Computed values

S3SeVZr (space group Pm) / rVV10 / density of states within about 0.2 eV of the Fermi level: 0.502 states/eV per atom / spin polarisation near the Fermi level: 87.57 % / shear modulus (Hill average): 23.70 GPa / Young's modulus (Hill average): 58.88 GPa / largest spin moment on one atom: 1.069 μB / Poisson's ratio (Hill average): 0.242
NbPtSe2Te2 (space group P-3m1) / rVV10 / density of states within about 0.2 eV of the Fermi level: 0.487 states/eV per atom
Cu3AsSe4 (space group I-42m), +3.6% shear strain between [100] and [001] / GGA-PBEsol / density of states within about 0.2 eV of the Fermi level: 0.342 states/eV per atom / energy relative to the unstrained cell: 2.848 meV/atom / shear stress: 1.169 GPa
rock-salt InP (space group Fm-3m), [110] axis strained by +2.4%, remaining dimensions unchanged / GGA-PBEsol / density of states within about 0.2 eV of the Fermi level: 0.542 states/eV per atom / mean Fermi velocity: 7.354 10⁵ m/s / energy relative to the unstrained cell: 4.470 meV/atom / uniaxial stress, positive in tension: 2.921 GPa
Fe3Ni (space group P2/m), uniaxial strain ∥ [100]: +1% / MS1 / density of states within about 0.2 eV of the Fermi level: 0.647 states/eV per atom / mean Fermi velocity: 3.892 10⁵ m/s / spin polarisation near the Fermi level: -51.47 % / largest spin moment on one atom: 2.635 μB
BaGaLi2 (space group R-3m), keeping the BaCu2Ga lattice / HSE / density of states within about 0.2 eV of the Fermi level: 0.389 states/eV per atom / mean Fermi velocity: 5.752 10⁵ m/s
Mn3Pd5Pt2 (space group P4/mmm) / r²SCAN / density of states within about 0.2 eV of the Fermi level: 0.490 states/eV per atom / spin polarisation near the Fermi level: -8.14 % / largest spin moment on one atom: 4.138 μB
Al3Co2 (space group P-3m1), ε_biax = +1% in the (11-20) plane / WC / density of states within about 0.2 eV of the Fermi level: 0.796 states/eV per atom
B2 TaRu (space group Pm-3m) / GGA-PBEsol / density of states within about 0.2 eV of the Fermi level: 1.537 states/eV per atom / mean Fermi velocity: 3.477 10⁵ m/s
La3RhS2 (space group I4/mmm) / TM (remark: doubtful) / density of states within about 0.2 eV of the Fermi level: 0.805 states/eV per atom
Co2S (space group Cmcm), +1.5% shear strain between [001] and [100] / DFT-LDA / density of states within about 0.2 eV of the Fermi level: 0.971 states/eV per atom
Co2Cr (space group Cmcm), ε_biax = -1% in the (001) plane / HSE / density of states within about 0.2 eV of the Fermi level: 0.599 states/eV per atom / energy relative to the unstrained cell: 3.993 meV/atom / mean in-plane stress, positive in tension: -6.764 GPa
Ir5Ni (space group Cmmm) / r²SCAN / density of states within about 0.2 eV of the Fermi level: 1.205 states/eV per atom
Mg5Zn3 (space group Cmmm) / r²SCAN / density of states within about 0.2 eV of the Fermi level: 0.304 states/eV per atom
Pb4Pd3 (space group C2/m), keeping the Pd3Sn4 lattice / GGA-PBEsol / density of states within about 0.2 eV of the Fermi level: 0.403 states/eV per atom
AlCu3Pt4 (space group I4/mmm) / OFR2 / density of states within about 0.2 eV of the Fermi level: 0.392 states/eV per atom
Fe (space group Fm-3m), [111] axis strained by +1.5%, remaining dimensions unchanged / GGA-PBEsol / density of states within about 0.2 eV of the Fermi level: 1.665 states/eV per atom / mean Fermi velocity: 3.709 10⁵ m/s / spin polarisation near the Fermi level: -8.54 % / uniaxial stress, positive in tension: 9.109 GPa
BiCu3 (space group I4/mmm) / r²SCAN / density of states within about 0.2 eV of the Fermi level: 0.326 states/eV per atom / mean Fermi velocity: 9.025 10⁵ m/s
C3MoTaTi (space group P3m1), [0001] axis strained by -3%, remaining dimensions unchanged / GGA-PBEsol / density of states within about 0.2 eV of the Fermi level: 0.380 states/eV per atom / energy relative to the unstrained cell: 16.94 meV/atom / uniaxial stress, positive in tension: -17.39 GPa
CrPd3Rh5 (space group Imm2) / r2SCAN+rVV10 (remark: doubtful) / density of states within about 0.2 eV of the Fermi level: 1.090 states/eV per atom / spin polarisation near the Fermi level: -8.74 % / largest spin moment on one atom: 3.024 μB
GaS2Sc4Se (space group P2/m) / HSE12s / density of states within about 0.2 eV of the Fermi level: 0.332 states/eV per atom
Ti2InSi (space group P4/mmm) / AM05 / density of states within about 0.2 eV of the Fermi level: 0.598 states/eV per atom / mean Fermi velocity: 3.294 10⁵ m/s
CoMn3Ni4 (space group P4/mmm) / SCAN / density of states within about 0.2 eV of the Fermi level: 0.671 states/eV per atom / spin polarisation near the Fermi level: -20.50 % / largest spin moment on one atom: 3.393 μB
BaPb3 (space group Pm-3m) / SCAN (remark: doubtful) / density of states within about 0.2 eV of the Fermi level: 0.371 states/eV per atom / mean Fermi velocity: 4.462 10⁵ m/s